Relaxed structures from a DFT study of these cases:
- a 2-atom Ir cluster on fluorinated α-Al2O3(0001), with 15.3 bridging F per nm²
- a single Ir adatom on fluorinated α-Al2O3(0001), with 15.3 bridging F per nm²
- a 3-atom Ir cluster on fluorinated α-Al2O3(0001), with 15.3 bridging F per nm²
- a 4-atom Ir cluster on fluorinated α-Al2O3(0001), with 15.3 bridging F per nm²
- a 5-atom Ir cluster on fluorinated α-Al2O3(0001), with 15.3 bridging F per nm²
- a 6-atom Ir cluster on fluorinated α-Al2O3(0001), with 15.3 bridging F per nm²

They can include metastable forms and reference structures, such as a clean host or a free molecule. Learned potentials proposed many of the starting structures, and made any amorphous part.

A slab (Al42F42Ir3O42, net moment 3 μB), relaxed in rev-vdW-DF2 with the first 28 atoms held:
129
Lattice="12.5758 0 0 -6.2879 10.891 0 0 0 24.8" pbc="T T F"
F 10.911 0.64 2
F 1.388 1.123 2
F 3.873 1.349 2
F 6.419 2.195 2
F 9.472 2.679 2
F -0.618 2.905 2
F 1.928 3.751 2
F 4.981 4.235 2
F 7.466 4.461 2
F -2.564 5.307 2
F 0.489 5.791 2
F 2.975 6.017 2
F 5.521 6.863 2
F -4.002 7.347 2
F -1.516 7.573 2
F 1.03 8.419 2
F 4.082 8.903 2
F 6.568 9.129 2
F -3.462 9.975 2
F -0.409 10.458 2
F 2.077 10.684 2
Al 5.39 1.037 2.824
Al 0.899 2.593 2.824
Al 8.984 4.149 2.824
Al 4.492 5.705 2.824
Al 0.001 7.261 2.824
Al -4.49 8.817 2.824
Al 3.594 10.373 2.824
Al 2.696 0.519 3.176
Al 10.78 2.075 3.176
Al 6.289 3.63 3.177
Al 1.797 5.187 3.176
Al -2.694 6.742 3.176
Al 5.39 8.298 3.176
Al 0.9 9.854 3.177
O 4.279 0.077 4.091
O 6.778 0.556 4.09
O 9.607 0.925 4.092
O -0.212 1.632 4.09
O 2.287 2.111 4.09
O 5.112 2.479 4.092
O 7.872 3.188 4.09
O 10.372 3.668 4.09
O 0.622 4.035 4.09
O 3.381 4.744 4.09
O 5.879 5.222 4.09
O 8.706 5.591 4.09
O -1.111 6.3 4.088
O 1.389 6.78 4.089
O 4.216 7.148 4.089
O 6.974 7.855 4.089
O -3.103 8.334 4.088
O -0.276 8.704 4.09
O 2.484 9.412 4.09
O 4.982 9.892 4.091
O -4.767 10.259 4.088
Al 0.003 0 4.913
Al 8.085 1.556 4.919
Al 3.593 3.114 4.919
Al -0.897 4.67 4.919
Al 7.186 6.222 4.919
Al 2.696 7.78 4.919
Al -1.795 9.334 4.919
Al 5.391 1.038 5.46
Al 0.899 2.594 5.455
Al 8.983 4.151 5.457
Al 4.492 5.705 5.457
Al 0.001 7.263 5.457
Al -4.491 8.81 5.453
Al 3.595 10.373 5.46
O 8.361 0.113 6.287
O 11.193 0.488 6.294
O 1.115 0.958 6.283
O 3.864 1.668 6.295
O 6.698 2.04 6.287
O 9.198 2.517 6.285
O -0.622 3.222 6.286
O 2.207 3.595 6.287
O 4.707 4.07 6.286
O 7.46 4.777 6.286
O -2.285 5.152 6.287
O 0.215 5.628 6.28
O 2.97 6.337 6.283
O 5.799 6.706 6.285
O 8.3 7.181 6.284
O -1.521 7.892 6.285
O 1.308 8.267 6.284
O 3.81 8.739 6.285
O 6.561 9.443 6.28
O -3.182 9.815 6.277
O -0.682 10.296 6.287
Al 2.698 0.504 7.196
Al 10.777 2.082 7.208
Al 6.289 3.628 7.219
Al 1.797 5.192 7.214
Al -2.695 6.744 7.218
Al 5.388 8.291 7.218
Al 0.9 9.855 7.218
Al 8.09 1.555 7.541
Al 3.594 3.119 7.541
Al -0.899 4.674 7.541
Al 7.187 6.221 7.539
Al 2.695 7.781 7.54
Al -1.793 9.335 7.541
Al 6.291 10.872 7.529
F 7.045 0.406 8.381
F 9.617 1.228 8.375
F -0.44 1.48 8.39
F 2.525 1.962 8.386
F 5.108 2.78 8.382
F 7.612 3.033 8.381
F -1.934 3.511 8.378
F 0.624 4.344 8.364
F 3.12 4.597 8.376
F 6.142 5.07 8.379
F 8.706 5.893 8.378
F -1.373 6.152 8.378
F 1.648 6.632 8.374
F 4.214 7.446 8.377
F 6.712 7.702 8.376
F -2.843 8.188 8.376
F -0.276 9.009 8.38
F 2.223 9.262 8.378
F 5.244 9.737 8.377
F -4.76 10.546 8.358
F -2.274 10.822 8.37
Ir 0.989 2.084 10.502
Ir -0.222 2.385 12.511
Ir 2.123 2.529 12.528

A slab (Al42F42Ir4O42, net moment 8 μB), relaxed in r2SCAN+rVV10 with the first 28 atoms held:
130
Lattice="12.5758 0 0 -6.2879 10.891 0 0 0 24.8" pbc="T T F"
F 10.911 0.64 2
F 1.388 1.123 2
F 3.873 1.349 2
F 6.419 2.195 2
F 9.472 2.679 2
F -0.618 2.905 2
F 1.928 3.751 2
F 4.981 4.235 2
F 7.466 4.461 2
F -2.564 5.307 2
F 0.489 5.791 2
F 2.975 6.017 2
F 5.521 6.863 2
F -4.002 7.347 2
F -1.516 7.573 2
F 1.03 8.419 2
F 4.082 8.903 2
F 6.568 9.129 2
F -3.462 9.975 2
F -0.409 10.458 2
F 2.077 10.684 2
Al 5.39 1.037 2.824
Al 0.899 2.593 2.824
Al 8.984 4.149 2.824
Al 4.492 5.705 2.824
Al 0.001 7.261 2.824
Al -4.49 8.817 2.824
Al 3.594 10.373 2.824
Al 10.78 2.075 3.15
Al 6.289 3.63 3.15
Al 1.798 5.186 3.15
Al -2.694 6.742 3.15
Al 5.391 8.298 3.15
Al 0.899 9.854 3.15
Al 2.696 0.519 3.15
O 4.281 0.074 4.063
O 6.78 0.558 4.063
O 9.603 0.924 4.063
O -0.211 1.63 4.063
O 2.287 2.113 4.064
O 5.112 2.479 4.063
O 7.875 3.187 4.064
O 10.372 3.67 4.063
O 0.619 4.035 4.063
O 3.383 4.742 4.063
O 5.88 5.225 4.064
O 8.705 5.591 4.063
O -1.109 6.298 4.063
O 1.389 6.781 4.063
O 4.213 7.147 4.063
O 6.976 7.853 4.063
O -3.102 8.337 4.062
O -0.278 8.703 4.063
O 2.484 9.411 4.063
O 4.982 9.893 4.063
O -4.769 10.258 4.063
Al 0.001 0 4.881
Al 8.086 1.556 4.882
Al 3.594 3.111 4.883
Al -0.898 4.668 4.881
Al 7.186 6.223 4.881
Al 2.696 7.78 4.88
Al -1.795 9.335 4.881
Al 5.391 1.037 5.422
Al 0.899 2.593 5.423
Al 8.983 4.149 5.423
Al 4.491 5.704 5.423
Al 0 7.261 5.423
Al -4.491 8.816 5.423
Al 3.594 10.373 5.423
O 8.363 0.113 6.243
O 11.188 0.481 6.243
O 1.108 0.96 6.238
O 3.873 1.669 6.238
O 6.699 2.036 6.242
O 9.196 2.519 6.244
O -0.618 3.225 6.245
O 2.205 3.595 6.239
O 4.706 4.073 6.24
O 7.465 4.78 6.243
O -2.286 5.147 6.244
O 0.213 5.63 6.241
O 2.971 6.339 6.238
O 5.798 6.703 6.243
O 8.297 7.186 6.243
O -1.518 7.892 6.243
O 1.306 8.259 6.243
O 3.805 8.742 6.243
O 6.565 9.446 6.241
O -3.184 9.815 6.239
O -0.685 10.298 6.242
Al 2.695 0.517 7.156
Al 10.781 2.074 7.163
Al 6.288 3.629 7.16
Al 1.797 5.188 7.156
Al -2.694 6.742 7.162
Al 5.39 8.297 7.162
Al 0.899 9.854 7.162
Al 8.086 1.556 7.476
Al 3.593 3.11 7.48
Al -0.897 4.668 7.476
Al 7.186 6.222 7.476
Al 2.695 7.779 7.475
Al -1.797 9.336 7.475
Al -6.287 10.89 7.475
F 7.053 0.402 8.309
F 9.601 1.246 8.313
F -0.482 1.469 8.309
F 2.558 1.95 8.292
F 5.112 2.796 8.306
F 7.599 3.025 8.31
F -1.921 3.511 8.313
F 0.621 4.354 8.308
F 3.108 4.588 8.303
F 6.158 5.066 8.311
F 8.702 5.911 8.31
F -1.385 6.136 8.311
F 1.663 6.625 8.307
F 4.21 7.466 8.31
F 6.699 7.691 8.311
F -2.826 8.181 8.31
F -0.282 9.028 8.313
F 2.208 9.248 8.31
F 5.263 9.734 8.312
F -4.77 10.572 8.304
F -2.284 10.806 8.305
Ir 1.159 2.645 11.431
Ir 3.282 3.56 11.455
Ir 2.07 0.527 11.604
Ir 4.193 1.44 11.583

A slab (Al42F42Ir4O42, net moment 8 μB), relaxed in r2SCAN+rVV10 with the first 28 atoms held:
130
Lattice="12.5758 0 0 -6.2879 10.891 0 0 0 24.8" pbc="T T F"
F 10.911 0.64 2
F 1.388 1.123 2
F 3.873 1.349 2
F 6.419 2.195 2
F 9.472 2.679 2
F -0.618 2.905 2
F 1.928 3.751 2
F 4.981 4.235 2
F 7.466 4.461 2
F -2.564 5.307 2
F 0.489 5.791 2
F 2.975 6.017 2
F 5.521 6.863 2
F -4.002 7.347 2
F -1.516 7.573 2
F 1.03 8.419 2
F 4.082 8.903 2
F 6.568 9.129 2
F -3.462 9.975 2
F -0.409 10.458 2
F 2.077 10.684 2
Al 5.39 1.037 2.824
Al 0.899 2.593 2.824
Al 8.984 4.149 2.824
Al 4.492 5.705 2.824
Al 0.001 7.261 2.824
Al -4.49 8.817 2.824
Al 3.594 10.373 2.824
Al 2.696 0.519 3.15
Al 10.78 2.075 3.15
Al 6.289 3.631 3.15
Al 1.798 5.186 3.15
Al -2.694 6.742 3.15
Al 5.391 8.298 3.15
Al 0.899 9.854 3.15
O 4.28 0.076 4.064
O 6.778 0.557 4.065
O 9.604 0.924 4.064
O -0.211 1.632 4.064
O 2.287 2.113 4.065
O 5.113 2.479 4.065
O 7.874 3.188 4.064
O 10.372 3.668 4.064
O 0.622 4.035 4.064
O 3.382 4.743 4.064
O 5.88 5.224 4.064
O 8.706 5.591 4.064
O -1.109 6.3 4.064
O 1.389 6.781 4.064
O 4.215 7.147 4.064
O 6.975 7.856 4.065
O -3.102 8.336 4.064
O -0.276 8.703 4.064
O 2.484 9.411 4.064
O 4.981 9.892 4.064
O -4.768 10.259 4.064
Al 0.001 0 4.879
Al 8.085 1.556 4.88
Al 3.594 3.112 4.88
Al -0.897 4.668 4.88
Al 7.186 6.223 4.882
Al 2.696 7.78 4.88
Al -1.796 9.335 4.879
Al 5.391 1.038 5.424
Al 0.899 2.594 5.424
Al 8.983 4.15 5.424
Al 4.492 5.705 5.424
Al 0.002 7.261 5.424
Al -4.491 8.816 5.424
Al 3.594 10.373 5.424
O 8.363 0.114 6.241
O 11.188 0.485 6.239
O 1.113 0.962 6.241
O 3.871 1.668 6.242
O 6.697 2.038 6.241
O 9.197 2.518 6.241
O -0.62 3.225 6.241
O 2.206 3.593 6.242
O 4.705 4.072 6.241
O 7.463 4.781 6.241
O -2.283 5.149 6.238
O 0.215 5.629 6.241
O 2.972 6.336 6.241
O 5.799 6.704 6.239
O 8.3 7.184 6.239
O -1.518 7.893 6.24
O 1.308 8.262 6.242
O 3.806 8.74 6.239
O 6.565 9.451 6.238
O -3.184 9.817 6.241
O -0.684 10.297 6.242
Al 2.696 0.52 7.16
Al 10.78 2.076 7.162
Al 6.289 3.632 7.163
Al 1.799 5.186 7.163
Al -2.692 6.741 7.156
Al 5.389 8.298 7.159
Al 0.9 9.854 7.163
Al -0.001 0.001 7.473
Al 8.085 1.557 7.475
Al 3.595 3.112 7.475
Al -0.896 4.668 7.474
Al 7.186 6.226 7.48
Al 2.697 7.779 7.475
Al -1.794 9.335 7.473
F 7.058 0.401 8.31
F 9.6 1.244 8.31
F -0.486 1.468 8.31
F 2.567 1.956 8.31
F 5.11 2.799 8.31
F 7.599 3.026 8.311
F -1.926 3.514 8.309
F 0.618 4.355 8.31
F 3.109 4.58 8.31
F 6.157 5.069 8.309
F 8.709 5.9 8.299
F -1.382 6.137 8.308
F 1.669 6.624 8.311
F 4.212 7.465 8.307
F 6.703 7.703 8.292
F -2.824 8.178 8.306
F -0.281 9.021 8.309
F 2.211 9.248 8.31
F 5.249 9.74 8.3
F -4.773 10.577 8.308
F -2.283 10.801 8.312
Ir -4.473 8.925 11.268
Ir 8.044 6.625 11.477
Ir 5.811 9.011 11.56
Ir 5.752 6.708 11.756

A slab (Al42F42Ir4O42, net moment 6 μB), relaxed in r2SCAN+rVV10 with the first 28 atoms held:
130
Lattice="12.5758 0 0 -6.2879 10.891 0 0 0 24.8" pbc="T T F"
F 10.911 0.64 2
F 1.388 1.123 2
F 3.873 1.349 2
F 6.419 2.195 2
F 9.472 2.679 2
F -0.618 2.905 2
F 1.928 3.751 2
F 4.981 4.235 2
F 7.466 4.461 2
F -2.564 5.307 2
F 0.489 5.791 2
F 2.975 6.017 2
F 5.521 6.863 2
F -4.002 7.347 2
F -1.516 7.573 2
F 1.03 8.419 2
F 4.082 8.903 2
F 6.568 9.129 2
F -3.462 9.975 2
F -0.409 10.458 2
F 2.077 10.684 2
Al 5.39 1.037 2.824
Al 0.899 2.593 2.824
Al 8.984 4.149 2.824
Al 4.492 5.705 2.824
Al 0.001 7.261 2.824
Al -4.49 8.817 2.824
Al 3.594 10.373 2.824
Al 2.695 0.518 3.151
Al 10.781 2.075 3.151
Al 6.288 3.631 3.15
Al 1.797 5.186 3.151
Al -2.694 6.742 3.151
Al 5.391 8.299 3.151
Al 0.899 9.853 3.15
O 4.28 0.077 4.066
O 6.778 0.557 4.065
O 9.604 0.924 4.066
O -0.211 1.631 4.065
O 2.287 2.112 4.065
O 5.114 2.48 4.066
O 7.872 3.188 4.065
O 10.371 3.668 4.065
O 0.622 4.035 4.064
O 3.383 4.744 4.066
O 5.88 5.223 4.066
O 8.706 5.591 4.064
O -1.109 6.299 4.065
O 1.389 6.779 4.063
O 4.215 7.147 4.065
O 6.975 7.856 4.065
O -3.103 8.335 4.064
O -0.277 8.703 4.064
O 2.483 9.412 4.067
O 4.981 9.892 4.065
O -4.768 10.259 4.065
Al 0.001 0 4.883
Al 8.085 1.558 4.875
Al 3.593 3.112 4.88
Al -0.896 4.667 4.883
Al 7.187 6.226 4.882
Al 2.696 7.778 4.88
Al -1.797 9.334 4.881
Al 5.389 1.039 5.423
Al 0.899 2.592 5.425
Al 8.987 4.152 5.423
Al 4.493 5.705 5.426
Al -0.002 7.256 5.422
Al -4.491 8.817 5.426
Al 3.595 10.373 5.426
O 8.357 0.115 6.247
O 11.188 0.483 6.241
O 1.113 0.961 6.24
O 3.871 1.671 6.243
O 6.697 2.038 6.244
O 9.198 2.518 6.237
O -0.62 3.225 6.24
O 2.206 3.596 6.238
O 4.706 4.07 6.247
O 7.466 4.783 6.237
O -2.284 5.151 6.24
O 0.214 5.628 6.239
O 2.973 6.336 6.241
O 5.8 6.706 6.241
O 8.299 7.185 6.24
O -1.519 7.894 6.24
O 1.309 8.257 6.233
O 3.806 8.74 6.241
O 6.564 9.449 6.24
O -3.182 9.818 6.239
O -0.681 10.298 6.238
Al 0.899 9.837 7.132
Al 2.695 0.518 7.166
Al 10.786 2.075 7.165
Al 6.295 3.639 7.15
Al 1.796 5.189 7.165
Al -2.694 6.742 7.166
Al 5.391 8.299 7.166
Al 0.002 0 7.48
Al 8.098 1.57 7.469
Al 3.582 3.113 7.474
Al -0.897 4.668 7.479
Al 7.188 6.226 7.48
Al 2.699 7.779 7.478
Al -1.799 9.335 7.48
F 7.041 0.411 8.315
F 9.6 1.239 8.305
F -0.482 1.471 8.308
F 2.558 1.958 8.305
F 5.109 2.79 8.317
F 7.598 3.032 8.3
F -1.929 3.512 8.306
F 0.62 4.354 8.307
F 3.111 4.584 8.307
F 6.154 5.065 8.302
F 8.703 5.907 8.306
F -1.382 6.139 8.307
F 1.664 6.628 8.307
F 4.211 7.467 8.31
F 6.701 7.694 8.309
F -2.826 8.18 8.308
F -0.272 9.023 8.297
F 2.204 9.259 8.296
F 5.257 9.737 8.307
F -4.769 10.573 8.306
F -2.276 10.811 8.301
Ir 6.629 0.375 10.724
Ir 5.291 2.325 10.897
Ir 6.545 0.13 12.997
Ir 5.206 2.049 13.163

A slab (Al42F42Ir4O42, net moment 6 μB), relaxed in r2SCAN+rVV10 with the first 28 atoms held:
130
Lattice="12.5758 0 0 -6.2879 10.891 0 0 0 24.8" pbc="T T F"
F 10.911 0.64 2
F 1.388 1.123 2
F 3.873 1.349 2
F 6.419 2.195 2
F 9.472 2.679 2
F -0.618 2.905 2
F 1.928 3.751 2
F 4.981 4.235 2
F 7.466 4.461 2
F -2.564 5.307 2
F 0.489 5.791 2
F 2.975 6.017 2
F 5.521 6.863 2
F -4.002 7.347 2
F -1.516 7.573 2
F 1.03 8.419 2
F 4.082 8.903 2
F 6.568 9.129 2
F -3.462 9.975 2
F -0.409 10.458 2
F 2.077 10.684 2
Al 5.39 1.037 2.824
Al 0.899 2.593 2.824
Al 8.984 4.149 2.824
Al 4.492 5.705 2.824
Al 0.001 7.261 2.824
Al -4.49 8.817 2.824
Al 3.594 10.373 2.824
Al 2.695 0.519 3.154
Al 10.78 2.075 3.155
Al 6.288 3.631 3.155
Al 1.797 5.186 3.155
Al -2.695 6.741 3.155
Al 5.391 8.298 3.155
Al 0.9 9.853 3.154
O 4.28 0.076 4.067
O 6.778 0.555 4.068
O 9.604 0.923 4.068
O -0.213 1.632 4.066
O 2.288 2.112 4.066
O 5.115 2.479 4.068
O 7.872 3.188 4.067
O 10.371 3.667 4.066
O 0.621 4.036 4.067
O 3.381 4.744 4.066
O 5.88 5.223 4.067
O 8.706 5.592 4.067
O -1.11 6.299 4.067
O 1.389 6.779 4.066
O 4.216 7.148 4.066
O 6.975 7.856 4.067
O -3.103 8.335 4.068
O -0.276 8.704 4.067
O 2.482 9.412 4.069
O 4.982 9.891 4.067
O -4.766 10.259 4.069
Al 0 0.001 4.882
Al 8.086 1.558 4.881
Al 3.594 3.114 4.883
Al -0.899 4.667 4.884
Al 7.187 6.223 4.885
Al 2.697 7.777 4.884
Al -1.795 9.335 4.877
Al 5.393 1.039 5.425
Al 0.897 2.599 5.424
Al 8.983 4.151 5.427
Al 4.493 5.705 5.428
Al 0.002 7.255 5.425
Al -4.491 8.815 5.429
Al 3.594 10.372 5.429
O 11.188 0.482 6.243
O 1.108 0.963 6.234
O 3.87 1.665 6.239
O 6.699 2.038 6.243
O 9.201 2.516 6.238
O -0.622 3.224 6.241
O 2.207 3.593 6.242
O 4.705 4.071 6.241
O 7.462 4.78 6.241
O -2.286 5.15 6.241
O 0.214 5.627 6.241
O 2.972 6.336 6.242
O 5.799 6.707 6.242
O 8.3 7.184 6.242
O -1.519 7.89 6.24
O 1.309 8.257 6.238
O 3.807 8.74 6.243
O 6.565 9.449 6.242
O -3.18 9.821 6.249
O -0.682 10.295 6.243
O 8.358 0.114 6.25
Al 2.683 0.527 7.136
Al 0.903 9.842 7.148
Al 10.784 2.074 7.165
Al 6.288 3.633 7.167
Al 1.797 5.186 7.166
Al -2.697 6.737 7.167
Al 5.391 8.297 7.167
Al 8.093 1.568 7.475
Al 3.595 3.115 7.483
Al -0.897 4.667 7.481
Al 7.186 6.223 7.482
Al 2.697 7.777 7.482
Al -1.788 9.317 7.472
Al 6.288 10.888 7.481
F 7.048 0.405 8.321
F 9.6 1.239 8.309
F -0.481 1.468 8.31
F 2.563 1.949 8.301
F 5.112 2.791 8.303
F 7.605 3.031 8.306
F -1.928 3.51 8.309
F 0.618 4.352 8.31
F 3.108 4.582 8.31
F 6.153 5.069 8.309
F 8.702 5.907 8.31
F -1.383 6.138 8.308
F 1.663 6.626 8.308
F 4.211 7.466 8.312
F 6.703 7.694 8.31
F -2.826 8.182 8.308
F -0.271 9.015 8.299
F 2.209 9.256 8.303
F 5.26 9.736 8.313
F -4.76 10.578 8.3
F -2.266 10.81 8.321
Ir 4.247 0.289 10.748
Ir 6.615 0.478 10.815
Ir 4.184 0.46 13.027
Ir 6.521 0.672 13.089

A slab (Al42F42Ir4O42, net moment 8 μB), relaxed in r2SCAN+rVV10 with the first 28 atoms held:
130
Lattice="12.5758 0 0 -6.2879 10.891 0 0 0 24.8" pbc="T T F"
F 10.911 0.64 2
F 1.388 1.123 2
F 3.873 1.349 2
F 6.419 2.195 2
F 9.472 2.679 2
F -0.618 2.905 2
F 1.928 3.751 2
F 4.981 4.235 2
F 7.466 4.461 2
F -2.564 5.307 2
F 0.489 5.791 2
F 2.975 6.017 2
F 5.521 6.863 2
F -4.002 7.347 2
F -1.516 7.573 2
F 1.03 8.419 2
F 4.082 8.903 2
F 6.568 9.129 2
F -3.462 9.975 2
F -0.409 10.458 2
F 2.077 10.684 2
Al 5.39 1.037 2.824
Al 0.899 2.593 2.824
Al 8.984 4.149 2.824
Al 4.492 5.705 2.824
Al 0.001 7.261 2.824
Al -4.49 8.817 2.824
Al 3.594 10.373 2.824
Al 2.696 0.519 3.153
Al 10.78 2.075 3.152
Al 6.289 3.63 3.152
Al 1.797 5.186 3.152
Al -2.694 6.742 3.152
Al 5.391 8.298 3.152
Al 0.899 9.854 3.152
O 4.28 0.076 4.066
O 6.778 0.556 4.066
O 9.605 0.924 4.066
O -0.212 1.632 4.066
O 2.287 2.111 4.065
O 5.113 2.479 4.066
O 7.873 3.188 4.066
O 10.371 3.668 4.066
O 0.622 4.035 4.065
O 3.382 4.744 4.065
O 5.88 5.224 4.066
O 8.707 5.592 4.066
O -1.11 6.3 4.065
O 1.388 6.78 4.065
O 4.216 7.148 4.065
O 6.975 7.856 4.066
O -3.103 8.336 4.066
O -0.277 8.704 4.066
O 2.484 9.412 4.066
O 4.982 9.892 4.066
O -4.768 10.259 4.066
Al 0.001 0 4.881
Al 8.085 1.556 4.88
Al 3.593 3.112 4.881
Al -0.897 4.668 4.881
Al 7.187 6.224 4.879
Al 2.696 7.779 4.879
Al -1.796 9.336 4.882
Al 5.39 1.038 5.426
Al 0.898 2.592 5.426
Al 8.985 4.149 5.425
Al 4.492 5.705 5.426
Al 0.001 7.262 5.425
Al -4.49 8.817 5.426
Al 3.594 10.373 5.426
O 8.362 0.113 6.242
O 11.189 0.482 6.243
O 1.112 0.96 6.241
O 3.87 1.669 6.243
O 6.699 2.038 6.24
O 9.198 2.517 6.242
O -0.622 3.224 6.241
O 2.206 3.593 6.238
O 4.707 4.072 6.241
O 7.465 4.781 6.241
O -2.286 5.15 6.243
O 0.213 5.628 6.238
O 2.971 6.339 6.237
O 5.8 6.706 6.242
O 8.299 7.185 6.243
O -1.519 7.893 6.243
O 1.307 8.264 6.24
O 3.808 8.741 6.243
O 6.565 9.447 6.243
O -3.184 9.818 6.243
O -0.684 10.297 6.243
Al 2.695 0.52 7.163
Al 10.781 2.075 7.164
Al 6.29 3.629 7.158
Al 1.796 5.187 7.157
Al -2.693 6.743 7.164
Al 5.391 8.298 7.163
Al 0.899 9.854 7.163
Al 0.001 0 7.477
Al 8.086 1.556 7.476
Al 3.593 3.114 7.48
Al -0.897 4.667 7.476
Al 7.189 6.224 7.474
Al 2.695 7.78 7.475
Al -1.796 9.337 7.477
F 7.057 0.402 8.311
F 9.6 1.243 8.312
F -0.484 1.468 8.312
F 2.56 1.958 8.309
F 5.115 2.788 8.301
F 7.6 3.025 8.31
F -1.925 3.513 8.312
F 0.618 4.352 8.306
F 3.112 4.596 8.289
F 6.16 5.067 8.31
F 8.702 5.91 8.312
F -1.382 6.136 8.312
F 1.653 6.629 8.298
F 4.209 7.465 8.31
F 6.699 7.689 8.314
F -2.824 8.181 8.312
F -0.281 9.023 8.312
F 2.209 9.247 8.313
F 5.261 9.735 8.312
F -4.772 10.578 8.312
F -2.282 10.805 8.313
Ir 4.636 5.504 11.31
Ir 4.046 3.273 11.433
Ir 2.417 6.104 11.54
Ir 1.824 3.873 11.65

A slab (Al42F42Ir4O42, net moment 8 μB), relaxed in r2SCAN+rVV10 with the first 28 atoms held:
130
Lattice="12.5758 0 0 -6.2879 10.891 0 0 0 24.8" pbc="T T F"
F 10.911 0.64 2
F 1.388 1.123 2
F 3.873 1.349 2
F 6.419 2.195 2
F 9.472 2.679 2
F -0.618 2.905 2
F 1.928 3.751 2
F 4.981 4.235 2
F 7.466 4.461 2
F -2.564 5.307 2
F 0.489 5.791 2
F 2.975 6.017 2
F 5.521 6.863 2
F -4.002 7.347 2
F -1.516 7.573 2
F 1.03 8.419 2
F 4.082 8.903 2
F 6.568 9.129 2
F -3.462 9.975 2
F -0.409 10.458 2
F 2.077 10.684 2
Al 5.39 1.037 2.824
Al 0.899 2.593 2.824
Al 8.984 4.149 2.824
Al 4.492 5.705 2.824
Al 0.001 7.261 2.824
Al -4.49 8.817 2.824
Al 3.594 10.373 2.824
Al 2.696 0.519 3.152
Al 10.78 2.075 3.152
Al 6.289 3.63 3.152
Al 1.797 5.186 3.152
Al -2.694 6.742 3.152
Al 5.391 8.298 3.152
Al 0.899 9.854 3.152
O 4.28 0.076 4.066
O 6.778 0.556 4.066
O 9.605 0.924 4.066
O -0.212 1.632 4.066
O 2.287 2.111 4.065
O 5.113 2.479 4.066
O 7.873 3.188 4.066
O 10.371 3.668 4.066
O 0.622 4.036 4.066
O 3.382 4.744 4.065
O 5.88 5.224 4.066
O 8.707 5.592 4.066
O -1.11 6.3 4.065
O 1.389 6.78 4.065
O 4.216 7.148 4.066
O 6.975 7.856 4.066
O -3.103 8.336 4.066
O -0.276 8.704 4.066
O 2.483 9.411 4.066
O 4.982 9.891 4.066
O -4.768 10.259 4.066
Al 0.001 0 4.88
Al 8.085 1.556 4.88
Al 3.594 3.112 4.88
Al -0.897 4.668 4.882
Al 7.187 6.224 4.881
Al 2.696 7.779 4.88
Al -1.796 9.335 4.881
Al 5.391 1.037 5.426
Al 0.899 2.593 5.426
Al 8.984 4.149 5.426
Al 4.493 5.705 5.425
Al 0 7.262 5.425
Al -4.491 8.817 5.426
Al 3.593 10.371 5.426
O 8.362 0.112 6.242
O 11.188 0.481 6.241
O 1.112 0.961 6.243
O 3.871 1.668 6.242
O 6.697 2.038 6.242
O 9.195 2.515 6.239
O -0.622 3.224 6.24
O 2.209 3.593 6.238
O 4.708 4.072 6.24
O 7.464 4.78 6.242
O -2.285 5.151 6.241
O 0.214 5.63 6.239
O 2.973 6.338 6.239
O 5.799 6.706 6.243
O 8.299 7.185 6.242
O -1.52 7.893 6.241
O 1.307 8.262 6.242
O 3.808 8.741 6.243
O 6.565 9.448 6.243
O -3.185 9.818 6.243
O -0.684 10.296 6.243
Al 2.695 0.519 7.163
Al 10.779 2.074 7.158
Al 6.289 3.63 7.163
Al 1.798 5.186 7.157
Al -2.694 6.742 7.162
Al 5.39 8.298 7.164
Al 0.899 9.853 7.163
Al 0 0.001 7.476
Al 8.085 1.555 7.476
Al 3.595 3.112 7.475
Al -0.895 4.667 7.48
Al 7.188 6.223 7.477
Al 2.695 7.779 7.476
Al -1.796 9.335 7.477
F 7.057 0.4 8.312
F 9.599 1.243 8.311
F -0.488 1.47 8.31
F 2.566 1.958 8.311
F 5.109 2.8 8.312
F 7.6 3.024 8.311
F -1.94 3.513 8.299
F 0.627 4.341 8.289
F 3.118 4.589 8.299
F 6.159 5.068 8.312
F 8.703 5.91 8.312
F -1.381 6.139 8.308
F 1.665 6.624 8.307
F 4.209 7.465 8.312
F 6.701 7.691 8.312
F -2.824 8.18 8.312
F -0.282 9.021 8.313
F 2.209 9.246 8.312
F 5.26 9.736 8.312
F -4.774 10.582 8.315
F -2.283 10.803 8.313
Ir 1.044 2.659 11.417
Ir -0.984 3.765 11.461
Ir 2.151 4.686 11.512
Ir 0.123 5.792 11.535
